- orthorhombic SrCaH₄ [Pmn2₁]: PBE+D3(BJ) effective mass of electrons 0.86 mₑ
- monoclinic RuFe [Cm], (001) plane strained biaxially by -1%: PBE+rVV10L (remark: doubtful) theoretical band-gap energy 0.00 eV
- rhombohedral Ba₂OTe [R3̄m]: PBE ΔE_f -1.94 eV per atom
- hexagonal WMoCo₆ [P6̄m2]: PBE cell length a 5.103 Å, length of lattice vector c 4.087 Å, density ρ 11.41 g/cm3, nearest-neighbor distance averaged over all atoms 2.496 Å, shortest bond length from W to its first coordination sphere 2.546 Å, maximum first-shell bond length around tungsten 2.552 Å
- CsCl-type MgPd [Pm-3m], +3% uniaxial strain along [001]: r2SCAN (remark: without LO-TO splitting) highest optical phonon frequency at Γ 252 cm⁻¹
- tetragonal IrRh [P4/mmm], (001) plane strained biaxially by -0.75%: PBE lowest zone-centre optic mode frequency (negative when imaginary) 163.2 cm⁻¹
- tetragonal HfZrN₂ [P4/mmm], [110] axis strained uniaxially by -0.5%: BLYP density of electronic states g(E) within roughly 0.2 eV on either side of the Fermi level 0.334 states/eV per atom, avg. Fermi velocity v_F 9.551 10⁵ m/s, strain energy E_s 0.470 meV per atom, longitudinal stress in uniaxial tension (+) or compression (−) -2.374 GPa
- tetragonal RuIr [P4/mmm], +2.25% shear, axes [001] and [110]: PBEsol nearest-neighbor distance averaged over all atoms 2.656 Å, shortest bond length from Ir to its first coordination sphere 2.656 Å, maximum first-shell bond length around iridium 2.717 Å
- rhombohedral KYF₄ (potassium yttrium tetrafluoride) [R3̄m]: WC (remark: doubtful) direction-averaged hole mass m_h (harmonic mean) 4.333 mₑ
- TiMoN2 [C2/m], -0.8% biaxial strain in the (100) plane: PBEsol maximum first-shell bond length around nitrogen 2.162 Å, out-of-plane strain normal to (100) 0.646 %
- hexagonal Y₂InGaO₆ [P6̄m2], +2% axial strain along [11̄00] at fixed cross-section: WC theoretical band-gap energy 2.16 eV
- rhombohedral CdCl₂ (cadmium(II) chloride) [R3̄m], [11̄00] axis strained uniaxially by -0.75%: PET-OMat-S+D3(BJ) (machine-learned potential) strain energy E_s 0.193 meV per atom, longitudinal stress in uniaxial tension (+) or compression (−) -0.326 GPa
- SbGa2P3 [I-4m2]: SevenNet-0 (machine-learned potential) volume 23.2 A^3/atom
- orthorhombic RuNiGe₂ [Pmn2₁]: PBE theoretical band-gap energy 0.00 eV
- BiSbO3 [R-3]: r2SCAN theoretical E_g^dir 2.941 eV
- YScAlN3 [Cm]: PBEsol ΔE_f -1.61 eV per atom
- rhombohedral Mg₂CdZnO₄ [R3m], pressure: 3 GPa: PET-OMat-S (machine-learned potential) volume 10.6 A^3/atom
- trigonal AgCuSnBi [P3m1]: PET-OMat-S (machine-learned potential) lowest zone-centre optic mode frequency (negative when imaginary) 66.93 cm⁻¹
- rhombohedral CaTiO₂F₂ [R3m]: SevenNet-0 (machine-learned potential) ΔE_f -3.24 eV per atom
- trigonal In₂Ga₃AlAs₆ [P3m1]: PBE ΔE_f -0.31 eV per atom
- tetragonal ZrCd₂ [I4/mmm], (001) plane strained biaxially by -1.5%: PBE (remark: without LO-TO splitting) highest optical phonon frequency at Γ 151 cm⁻¹
- monoclinic HfZrNb₂O₈ [Pm]: PBE volume 11.3 A^3/atom
- cubic Li₂CuAs [Fm3̄m]: PBEsol ΔE_f -0.32 eV per atom
- hexagonal In₂GaAlO₆ [P6̄m2]: optB88-vdW theoretical band-gap energy 1.82 eV
- monoclinic Nb₃W₃Co₆Pt [Cm]: PET-OMat-S (machine-learned potential) volume 13.7 A^3/atom
- tetragonal Sr₂ZrTiO₆ [P4/mcc], biaxially strained by +3% in the (001) plane, cell otherwise fixed: rigid-ion Morse (force field) (remark: doubtful) strain energy E_s 24.61 meV per atom, mean in-plane stress σ_∥ (positive = tensile) 9.529 GPa
- hexagonal Zr₆BSnSi [P6̄2c]: PBEsol ΔE vs. P6̄ order 21.04 meV per atom
- tetragonal Pb₂SeTe [P4/mmm]: PET-OMat-S (machine-learned potential) volume 32.9 A^3/atom
- cubic Li₂IrZn [F4̄3m]: rev-vdW-DF2 volume 13.4 A^3/atom
- orthorhombic InGaSb₂ [Ima2]: HSEsol (remark: doubtful: it includes the strain energy of another functional's geometry) ΔE vs. R3m order -2.364 meV per atom
- orthorhombic LiGaS₂ (lithium gallium sulfide) [Pna2₁]: PBE (remark: doubtful: it includes the strain energy of another functional's geometry) ΔE_f -1.03 eV per atom
- LiMn2Ge3 [I41/amd]: PBE ΔE_f -0.03 eV per atom